r2SCAN meta-GGA predicts that Te_Pt at the ISF on the (111) plane in Pt in Fm-3m (remark: this method missed its lab check) has a change in fault energy per 1% of sites, estimated for a dilute random solid solution of -15.2 mJ/m². r2SCAN meta-GGA gives In_Cu at the ESF on the (111) plane in Cu in Fm-3m (remark: this method missed its lab check) a change in fault energy per 1% of sites, estimated for a dilute random solid solution of -5.3 mJ/m².